First-principles data

1. Cu4Hg2Si2S4TeSe3 (P1): DFT (r2SCAN) mixing enthalpy with respect to C2 Cu2HgSiS2Se2 and C2 Cu2HgSiS2Te2 5.524 meV per atom